First-principles data

optB88-vdW+SOC predicts that ZrV5O3 (P31m) has a DOS within ~0.2 eV of E$_F$ of 0.841 states/eV per atom.
WC+SOC gives BaPd$_5$ (P6/mmm, No. 191) a DOS within ~0.2 eV of E$_F$ of 0.943 states/eV per atom.
HISS gives Ni$_2$AuSi (P4/mmm, No. 123) (on the lattice of Ni2AuGa) (remark: doubtful) a DOS within ~0.2 eV of E$_F$ of 0.389 states/eV per atom and a maximum local spin moment of 0.067 Bohr magnetons.
mBEEF gives Al$_8$In (I4/mmm, No. 139) (remark: doubtful) a DOS within ~0.2 eV of E$_F$ of 0.381 states/eV per atom.
r²SCAN gives PtNiCuAl$_3$ (P3m1, No. 156) (+2.4% uniaxial strain along [1-100], other dimensions held) a DOS within ~0.2 eV of E$_F$ of 0.241 states/eV per atom, an orientationally averaged unscreened plasma frequency of 5.971 eV, a direction-averaged ρλ of 12.57 10⁻¹⁶ Ω m² and a uniaxial stress (tension positive) of 6.143 GPa.
HSE06 gives Ti$_2$VSn (P4/mmm, No. 123) (on the lattice of Ti2TaSn) a DOS within ~0.2 eV of E$_F$ of 0.554 states/eV per atom and a mean magnitude of the group velocity on the Fermi surface of 4.073 10⁵ m/s.
r²SCAN predicts that La$_3$AlO (Pm$\bar{3}$m, No. 221) (+1.12% shear strain between [110] and [001]) has a DOS within ~0.2 eV of E$_F$ of 0.594 states/eV per atom, a strain energy per atom of 0.326 meV atom⁻¹ and a shearing stress (τ) of 0.386 GPa.
HISS gives Ag$_2$In (Cmcm, No. 63) (+0.75% biaxial strain in the (001) plane) a DOS within ~0.2 eV of E$_F$ of 0.234 states/eV per atom, a strain energy per atom of 0.841 meV atom⁻¹ and a ⟨σ$_∥$⟩ (tension positive) of 0.965 GPa.
r²SCAN predicts that TaW$_4$ (R$\bar{3}$m, No. 166) has a DOS within ~0.2 eV of E$_F$ of 0.360 states/eV per atom.
HLE17 gives Nb$_3$V$_2$CN$_4$ (P3m1, No. 156) a DOS within ~0.2 eV of E$_F$ of 0.397 states/eV per atom.
MS-B86bl predicts that RuCoNiAl$_3$ (P4mm, No. 99) (+2% biaxial strain in the (001) plane, other dimensions held) has a DOS within ~0.2 eV of E$_F$ of 0.361 states/eV per atom, a strain energy per atom of 12.20 meV atom⁻¹ and a ⟨σ$_∥$⟩ (tension positive) of 7.822 GPa.
WC gives CsCl-type RhIn (Pm-3m) a DOS within ~0.2 eV of E$_F$ of 0.630 states/eV per atom and a mean magnitude of the group velocity on the Fermi surface of 3.939 10⁵ m/s.
r²SCAN gives Ta$_2$V (P4/nmm, No. 129) (on the lattice of Ta2Mo) a DOS within ~0.2 eV of E$_F$ of 1.445 states/eV per atom.
r²SCAN gives Hf$_5$Se (C2/m, No. 12) (on the lattice of Hf5Te) a DOS within ~0.2 eV of E$_F$ of 0.843 states/eV per atom.
In experiments on Ag (Fm-3m), the plasma energy is 9.02 eV (Drude fit to optical data). SCAN+rVV10 predicts that Ag (elemental silver) has a DOS within ~0.2 eV of E$_F$ of 0.258 states/eV per atom, a mean magnitude of the group velocity on the Fermi surface of 14.65 10⁵ m/s, an orientationally averaged unscreened plasma frequency of 9.293 eV and a direction-averaged ρλ of 8.499 10⁻¹⁶ Ω m².
HSE06 predicts that Sc$_3$HfN$_4$ (Cmmm, No. 65) has a DOS within ~0.2 eV of E$_F$ of 0.117 states/eV per atom, a VRH shear modulus G of 183.3 GPa, a Young's modulus (Voigt–Reuss–Hill average) of 435.9 GPa, a ν$_{VRH}$ of 0.189, a longitudinal sound velocity v$_l$ (polycrystalline) of 8.404 km/s and a polycrystalline transverse sound velocity of 5.205 km/s.
r²SCAN gives SnSiGe2 (Fmm2) (+3% biaxial strain in the (010) plane) a DOS within ~0.2 eV of E$_F$ of 0.052 states/eV per atom, a strain energy per atom of 15.79 meV atom⁻¹ and a ⟨σ$_∥$⟩ (tension positive) of 3.081 GPa.
r²SCAN gives Nb$_4$Mn (I4/m, No. 87) (+3% biaxial strain in the (001) plane) a DOS within ~0.2 eV of E$_F$ of 0.844 states/eV per atom, a strain energy per atom of 23.45 meV atom⁻¹ and a ⟨σ$_∥$⟩ (tension positive) of 7.260 GPa.
HSE06 predicts that SrYSn$_4$ (I$\bar{4}$m2, No. 119) has a DOS within ~0.2 eV of E$_F$ of 0.362 states/eV per atom.
r²SCAN predicts that MnFeAl$_2$ (P4/mmm, No. 123) (remark: doubtful: it relaxed to a cell whose proportions differ from the given one's by over 8%) has a DOS within ~0.2 eV of E$_F$ of 0.666 states/eV per atom, a mean magnitude of the group velocity on the Fermi surface of 3.680 10⁵ m/s, a spin polarization ratio near the Fermi energy of -54.42 %, a single-crystal elastic constant C11 of -11.39 GPa, a single-crystal elastic constant C12 of 226.0 GPa and a single-crystal elastic constant C13 of 67.31 GPa.
vdW-DF-cx predicts that Ca$_2$PdNiZn (Imm2, No. 44) (at 10 GPa) has a DOS within ~0.2 eV of E$_F$ of 0.444 states/eV per atom.
HSE12s predicts that ScGa2 (P6/mmm) has a DOS within ~0.2 eV of E$_F$ of 0.335 states/eV per atom and a mean magnitude of the group velocity on the Fermi surface of 6.982 10⁵ m/s.
PBEsol predicts that SnSi$_4$C (Imm2, No. 44) (at 4 GPa) has a DOS within ~0.2 eV of E$_F$ of 0.234 states/eV per atom.
HSE06 gives Pb2CaSbBr2Cl (P4/mmm) a DOS within ~0.2 eV of E$_F$ of 0.087 states/eV per atom, a VRH shear modulus G of 14.44 GPa, a Young's modulus (Voigt–Reuss–Hill average) of 37.72 GPa, a single-crystal elastic constant C11 of 71.21 GPa, a single-crystal elastic constant C12 of 16.15 GPa and a single-crystal elastic constant C13 of 11.66 GPa.